Computed values

## Hf3O3N2 in Cmc2_1, orthorhombic
DFT-r2SCAN results
stiffness matrix element C44: 96.3 GPa
stiffness matrix element C55: 95.9 GPa
stiffness matrix element C66: 39.4 GPa

## YBiOSe2 in P4/nmm
r²SCAN+rVV10 results
remark: without LO-TO splitting
ω_max(Γ): 490 cm-1

## MgB (magnesium boride) in R-3m, rhombohedral
DFT-r2SCAN results
maximum phonon energy: 100 meV

## Ba2MgAs2 (barium magnesium arsenide) in Cmc2_1, orthorhombic
r²SCAN+rVV10 and r²SCAN results
stiffness matrix element C11: 79.5 GPa
stiffness matrix element C12: 22.2 GPa
stiffness matrix element C13: 25.3 GPa
stiffness matrix element C22: 60.1 GPa
stiffness matrix element C23: 29.1 GPa
stiffness matrix element C33: 57.5 GPa

## bilayer ruthenate Ca3Ru2O7
DFT-r2SCAN results
Ca phonon band center: 212 cm-1
Ru phonon band center: 245 cm-1
O phonon band center: 390 cm-1

## NbRuSb half-Heusler
r²SCAN + spin-orbit coupling results
remark: The undoped crystal's own electrons and holes change the coefficient by 10 μV/K or more up to 10¹⁸ per cm³ at 600 K and up to 10¹⁹ at 900 K, and the second set's often at heavier doping and lower temperature too. Those values, of which some even have their sign reversed, hang on the gap, and on giving electrons and holes the same relaxation time. HSE06 gives these bands a gap of 1.00 eV
undoped electrical conductivity over relaxation time at 300 K: 9.3e-05 ×10¹⁸ per Ω m s
undoped electrical conductivity over relaxation time at 600 K: 0.059 ×10¹⁸ per Ω m s
undoped electrical conductivity over relaxation time at 900 K: 0.65 ×10¹⁸ per Ω m s

## HfAl4C4 (hafnium aluminum carbide) in P-3m1, trigonal, Al 2p core electrons, reference: aluminium, in space group 225
DFT-r2SCAN results
BE relative to E_F: 72.11 eV
shift in binding energy: -0.59 eV
core-level shift excluding final-state screening: -1.55 eV
screening contribution to the core-level shift: 0.96 eV

## BaSbAsO6 in P312, at 600 K
DFT-r2SCAN results
ω at 50% κ_ph accumulation: 72 cm-1
ω at 90% κ_ph accumulation: 272 cm-1

## C12H18BaN8O10 in C2, monoclinic
DFT-r2SCAN results
RI for light linearly polarised in the direction θ = 44° (from z), φ = 180° (from x): 1.560
n_b: 1.621
RI for light linearly polarised in the direction θ = 46° (from z), φ = 0° (from x): 1.686

## MgZrSe3 (magnesium zirconium selenide) in P2_1/m, monoclinic, calculated at 600 K
r²SCAN+rVV10 results
median group velocity of heat-carrying phonons along the direction of lowest thermal conductivity: 1.6 km s⁻¹
median lifetime of the phonons responsible for heat conduction along the hardest heat-flow direction: 9.7 ps

## CuMg(SeO3)2 in C2/m, monoclinic
DFT-r2SCAN results
remark: without LO-TO splitting
ω_max(Γ): 928 cm-1

## tetragonal yttrium orthoniobate
DFT-r2SCAN results
remark: without LO-TO splitting
ω_max(Γ): 801 cm-1
measured: YNbO4 (M fergusonite (monoclinic), C2/c): highest zone-centre phonon = 815 cm⁻¹ (powder, Raman-active modes only, Raman spectroscopy)

## HfVO4 (hafnium vanadium oxide) in C2/m, monoclinic, calculated at 300 K
r²SCAN+U results
median mean free path Λ of thermal energy carriers: 55 nm
median group velocity of heat-carrying phonons: 2.8 km s⁻¹
median lifetime of heat-carrying phonons: 15 ps

## Ba2ScSbO6 in Fm-3m, electrons
r²SCAN + spin-orbit coupling results
900 K Seebeck coefficient when doped to 1e+18 carriers per cubic centimeter: -664 uV/K
900 K Seebeck coefficient when doped to 1e+19 carriers per cubic centimeter: -466 uV/K
900 K Seebeck coefficient when doped to 1e+20 carriers per cubic centimeter: -272 uV/K
900 K Seebeck coefficient when doped to 1e+21 carriers per cubic centimeter: -107 uV/K

## RbTmS2 (rubidium thulium sulfide) in R-3m, rhombohedral, calculated at 600 K
r²SCAN+rVV10 results
wavenumber below which modes carry 50% of the heat in a polycrystal with 100 nm grains: 62 cm-1
wavenumber below which modes carry 90% of the heat in a polycrystal with 100 nm grains: 116 cm-1

## K2ThF6 in P-62m, electrons
r²SCAN + spin-orbit coupling results
remark: The electrons are so heavy that they may hop rather than move in bands, which the calculation assumes
900 K Seebeck coefficient when doped to 1e+18 carriers per cubic centimeter: -858 uV/K
900 K Seebeck coefficient when doped to 1e+19 carriers per cubic centimeter: -659 uV/K
900 K Seebeck coefficient when doped to 1e+20 carriers per cubic centimeter: -461 uV/K
900 K Seebeck coefficient when doped to 1e+21 carriers per cubic centimeter: -263 uV/K